| Formula | System | Theory | Remark | Result |
|---|---|---|---|---|
| interface between CoGa and β-Ga2O3(001) | - | r2SCAN with HSE06 band edges | this method failed its lab check | φBn 1.08 eV; φBp 3.11 eV |
| I-42d AgGaSe2(110) on I-42d CdGeAs2(110) | - | r2SCAN+rVV10 | not checked against measurements | valence band offset of AgGaSe2 with respect to CdGeAs2 -0.47 eV; conduction band offset of AgGaSe2 with respect to CdGeAs2 0.23 eV |
| interface between VB2 and ZnS(110) | - | r2SCAN with HSE06 band edges | this method failed its lab check | φBn 1.52 eV; φBp 1.84 eV |
| RuAl(110) on a C-ended tungsten carbide-type MoC(0001) substrate | - | r2SCAN+rVV10 | - | separation work 5.90 J/m²; work of adhesion Wad (at most 2γ_metal) 5.40 J/m²; angle of contact 0 degrees; metal–substrate distance 1.51 angstrom |
| Zn0.1875Cd0.8125Se/InP interface grown on InP(110) | - | HSE06 + spin-orbit coupling | - | valence band offset of Zn0.1875Cd0.8125Se with respect to InP -0.287 eV; calculated band gap Eg of Zn0.1875Cd0.8125Se 1.460 eV; calculated band gap Eg of InP 1.384 eV |
| F-43m InAs(100) on P-4m2 InGaAs2(001) [zincblende (100)], fit 4 | - | r2SCAN+rVV10 with HSE06 band edges | not checked against measurements | valence band offset of InAs with respect to InGaAs2 -0.08 eV; conduction band offset of InAs with respect to InGaAs2 -0.35 eV |
| LaGaO3(001) [Pnma] with a CsH(110) [Fm-3m] overlayer | - | r2SCAN+rVV10 with HSE06 band edges | - | valence band offset of CsH with respect to LaGaO3 1.31 eV; conduction band offset of CsH with respect to LaGaO3 -0.97 eV |
| AlAs/In0.5625Al0.4375As0.75P0.25 interface grown on In0.1875Ga0.8125As(001) | - | HSE06 + spin-orbit coupling | - | conduction band offset of In0.5625Al0.4375As0.75P0.25 with respect to AlAs -0.039 eV; valence band offset of AlAs with respect to In0.5625Al0.4375As0.75P0.25 -0.275 eV; calculated band gap Eg of AlAs 1.891 eV; calculated band gap Eg of In0.5625Al0.4375As0.75P0.25 1.577 eV |
| NiSi(111) [Pnma]/CdSe(100) [F-43m] | - | r2SCAN+rVV10 | - | minimum interfacial distance 2.31 angstrom; interfacial dipole shift 0.01 eV |
| In0.7Hf0.3O1.65/4H-SiC insulator-semiconductor interface | - | DFT-r2SCAN | a learned potential made the glass | insulator mass density ρ 7.425 g/cm3; electronic contribution to the insulator's dielectric constant 4.184 |
| Rh(111) on TiO2(110) (brookite structure) | - | r2SCAN+rVV10 | this method failed a lab check: a work of adhesion's change between two substrates | separation work 1.24 J/m²; work of adhesion Wad (at most 2γ_metal) 1.24 J/m²; angle of contact 122 degrees |
| P42/mnm TiO2(100) on Pca21 Bi2MoO6(110) | - | r2SCAN+rVV10 | - | ideal work of separation (W_sep) 0.69 J/m²; minimum interfacial distance 1.79 angstrom; interfacial dipole shift 1.18 eV |
| N in place of Ge at the interface of NiGe(001) on Ge(001) | 1.03×10¹⁴ per cm² | DFT-HSE06 | another sort of site lies lower; the contact is strongly strained; an idealized interface; the same calculation in r2SCAN failed its lab check | energy difference ΔE for Ge-site substitution in bulk-like Ge, measured from the main interface site 1.90 eV; E(Ge site, 3rd atomic layer of Ge) − E(main interface site) 0.62 eV; energy with respect to the main interfacial site when replacing Ge in the first atomic layer of germanium 0.00 eV; energy of an interstitial at the interface relative to the main interface site -0.22 eV; dopant energy on the Ge sublattice deep inside NiGe, relative to the primary interface site 2.73 eV |
| Cu(111) [Fm-3m]/TaP(103) [I41md] | - | r2SCAN+rVV10 | - | ideal work of separation (W_sep) 2.89 J/m²; minimum interfacial distance 2.22 angstrom; work function of Cu minus that of TaP -0.05 eV |
| monolayer WSe2 contacted by WSi2(110) | - | r2SCAN+rVV10 with HSE06 band edges | this method failed a lab check: a barrier's change between two contacts, against spectra | φBn 0.636 eV; φBp 1.113 eV |
| chlorine interstitial at the interface between Al0.5Ga0.5As and the GaAs(001) substrate | 1.56×10¹⁴ atoms/cm² | DFT-HSE06 | - | E(solute at interface) − E(solute in bulk Al0.5Ga0.5As) -0.03 eV; shift of the VBO and CBO (Al0.5Ga0.5As − GaAs) 0.06 eV |